DFT results

When MgO₄SnZn (space group Imma) is calculated with the study of doping limits (r2SCAN, against HSE06's band edges), the upper limit of the Fermi level under n-type doping, measured down from the CBM is -0.29 eV and the p-type pinning energy relative to the VBM is 1.77 eV.
When Ga₂GeMgN₄ (space group I4̄2m) is calculated with the study of doping limits (r2SCAN+rVV10, against HSE06's band edges), the upper limit of the Fermi level under n-type doping, measured down from the CBM is 0.66 eV and the p-type pinning energy relative to the VBM is 1.70 eV.
When ZrS3 (space group P21/m) is calculated with the study of doping limits (r2SCAN+rVV10, against HSE06's band edges), the upper limit of the Fermi level under n-type doping, measured down from the CBM is -0.71 eV and the p-type pinning energy relative to the VBM is -0.38 eV.
We ran the study of doping limits (r2SCAN, against HSE06's band edges) on CaGeO₃ garnet and found that its upper limit of the Fermi level under n-type doping, measured down from the CBM is 0.36 eV and its p-type pinning energy relative to the VBM is 1.93 eV.
When Ca2LuNbO6 (space group P21/c) is calculated with the study of doping limits (r2SCAN, against HSE06's band edges), the upper limit of the Fermi level under n-type doping, measured down from the CBM is 0.73 eV.
When CdMgO₄Zn₂ (space group I4̄2m) is calculated with the study of doping limits (r2SCAN, against HSE06's band edges), the upper limit of the Fermi level under n-type doping, measured down from the CBM is -1.69 eV and the p-type pinning energy relative to the VBM is 0.37 eV.
When CuNbO₃ (space group C2/m) is calculated with the study of doping limits (r2SCAN, against HSE06's band edges), the upper limit of the Fermi level under n-type doping, measured down from the CBM is 0.86 eV and the p-type pinning energy relative to the VBM is 0.83 eV.
When S₃Sb₂ (space group P2₁/c) is calculated with the study of doping limits (r2SCAN+rVV10, against HSE06's band edges), the upper limit of the Fermi level under n-type doping, measured down from the CBM is 0.32 eV and the p-type pinning energy relative to the VBM is 0.53 eV.
When Al₂Te₃ (space group Cc) is calculated with the study of doping limits (r2SCAN, against HSE06's band edges), the upper limit of the Fermi level under n-type doping, measured down from the CBM is 0.28 eV, the p-type pinning energy relative to the VBM is -0.12 eV and the larger of the doping-limit offsets EC − E_lim(n) and E_lim(p) − EV is 0.28 eV.
When chalcopyrite CdGeP2 (space group I-42d) is calculated with the study of doping limits (r2SCAN+rVV10, against HSE06's band edges), the upper limit of the Fermi level under n-type doping, measured down from the CBM is 0.10 eV and the p-type pinning energy relative to the VBM is -0.08 eV.
We ran the study of doping limits (r2SCAN+rVV10, against HSE06's band edges) on Au2Al2TeSe3 (space group C2) and found that its upper limit of the Fermi level under n-type doping, measured down from the CBM is 1.49 eV.
When Al₂GeS (space group I4̄2d) is calculated with the study of doping limits (r2SCAN+rVV10, against HSE06's band edges), the upper limit of the Fermi level under n-type doping, measured down from the CBM is 0.085 eV and the p-type pinning energy relative to the VBM is 0.34 eV.